Calculated properties

PBE gives a chlorine dopant on an oxygen site in KBe2BO3F2 (space group No. 155) (sublattice concentration 1/12) a net spin magnetic moment per cell of 1 μB and a largest local spin magnetic moment μ_spin of 0.112 μB.